First-principles data

Q: What does r2SCAN meta-GGA give for an In atom (bonded to 5 O; to 6 O without the defect; 2.50 Å from the defect) at an O vacancy with one H 4.1 Å away (charge +1; as H on metal; the missing O was bonded to 4 In; the metals nearest to the vacant site are In at 2.2 Å, In at 2.3 Å, In at 2.5 Å, In at 2.7 Å and Zn at 2.9 Å) in amorphous InZnO_x (In/Zn = 5/1) (remark: not checked against measurements; a learned potential made the glass; without the cell's charged background, about 0.2 eV higher per unit of positive charge; with the core hole its sign may differ)?
A: The initial-state ΔBE(In 1s) vs. the In mean in the defect-free film is 0.15 eV and the initial-state In 1s core-level shift (CLS) from the same atom's binding energy in the pristine structure is 0.27 eV.

Task: estimate the r2SCAN meta-GGA result for an In atom (with a share of the trapped electrons; neighbours O at 2.09, 2.11, 2.14 and 2.45 Å; nearest metal In at 2.81 Å; 3.11 Å from the defect) at interstitial H (charge -1; as a hydroxyl; nearest metals Ga at 2.4 Å, In at 2.6 Å, Ga at 2.8 Å, In at 3.0 Å and In at 3.1 Å) in amorphous InGaO_x (In/Ga = 2/1) (remark: not checked against measurements; a learned potential made the glass; metals trap two of the electrons, and in HSE06 such forms are almost never as stable as charge +1; without the cell's charged background, about 0.2 eV higher per unit of positive charge; with the core hole its sign may differ).
Answer: initial-state ΔBE(In 1s) vs. the In mean in the defect-free film 0.22 eV and initial-state In 1s core-level shift (CLS) from the same atom's binding energy in the pristine structure -0.23 eV